Computed values

Calculations on Fe3Pd2Pt2Ni (P4/nmm) (superlattice with 2/2 periodicity) with rVV10 yield a mean atomic volume of 14.1 A^3/atom.
With PBEsol, we obtain for Fe2CoPt2Ni (P4mm) an enthalpy of formation of -0.08 eV per atom.
With r2SCAN+D3(BJ), we obtain for ordered Sn0.5Ge0.5Se2 (I-4) (superlattice with 1/1 periodicity) (remark: doubtful: it includes the strain energy of another functional's geometry) an enthalpy of formation of -0.34 eV per atom.
Calculations on Rh5Sn (Cmmm) with PBEsol yield an enthalpy of formation of -0.16 eV per atom.
With HSE06, we obtain for Ba2Mg2BiSbH2 (P21/m) (superlattice with 2/2 periodicity) an enthalpy of formation of -0.79 eV per atom.
Calculations on Ca2La2Zn2Al (R3m) (superlattice with 4/4 periodicity) with r2SCAN+SOC (remark: doubtful: it includes the strain energy of another functional's geometry) yield an enthalpy of formation of -0.20 eV per atom.
Calculations on ordered ZnSe0.5S0.5 (P4/mmm) (superlattice with 3/3 periodicity) with PBEsol yield a mean density of states in a window of roughly ±0.4 eV centred on E_F of 0.265 states/eV per atom.
With PBEsol+D3(BJ), we obtain for AlAs (P42/mnm) an enthalpy of formation of -0.28 eV per atom. When AlAs (F-43m) is measured, the formation enthalpy is -27.8 kcal/mol (298 K).
With vdW-DF3-opt1, we obtain for La2Ni4InPb (Pmm2) (superlattice with 1/1 periodicity) a mean density of states in a window of roughly ±0.4 eV centred on E_F of 0.718 states/eV per atom.
With r2SCAN+rVV10, we obtain for MnIr2Co (P4/mmm) (remark: doubtful) a mean density of states in a window of roughly ±0.4 eV centred on E_F of 0.768 states/eV per atom, a spin polarisation of the electronic states near the Fermi level of 39.17 %, an arithmetic mean of the Voigt and Reuss shear moduli of 131.9 GPa, a Young's modulus (Voigt–Reuss–Hill average) of 332.8 GPa, an elastic stiffness constant C11 of 357.3 GPa and an elastic stiffness constant C12 of 127.0 GPa.
With HSE06, we obtain for Pd2Pt2NiCu3 (P4/mmm) (superlattice with 2/2 periodicity) a theoretical bandgap of 0.00 eV.
Calculations on K2FeRuO6 (Fm-3m) (superlattice with 1/1 periodicity) with CHGNet 0.3.0 (machine-learned potential) yield a bulk modulus B_0 of 126 GPa.
With r2SCAN, we obtain for LaSc3As4 (Cmmm) a cell length a of 8.031 Å, a b of 11.35 Å, a cell parameter along the c axis of 4.020 Å, a crystal density of 5.197 g/cm3, a ⟨d_NN⟩ of 2.785 Å and an average bond length from As to its 6 closest atoms of 2.842 Å.
Calculations on Ta2WMn (P4/mmm) with r2SCAN yield a cell length a of 3.145 Å, a cell parameter along the c axis of 6.319 Å, a crystal density of 15.96 g/cm3, a ⟨d_NN⟩ of 2.708 Å and an average bond length from W to its 8 closest atoms of 2.769 Å.
With rSCAN, we obtain for CuAgSc2S4 (I-4) (superlattice with 1/1 periodicity) a conduction-band effective mass of 0.93 mₑ.
Calculations on ordered LaCN2Br0.5Cl0.5 (Pm) (superlattice with 1/1 periodicity) with r2SCAN (remark: doubtful) yield a hole effective mass (harmonic mean over directions) of 5.073 mₑ.